Computed values

According to r2SCAN shifted to the HSE06 gap, CsRb2K(TeO3)2 (P321) has a refractive index for 589 nm light polarised normal to the c axis of 1.77 and an index of refraction along c at a wavelength of 589 nm of 1.68.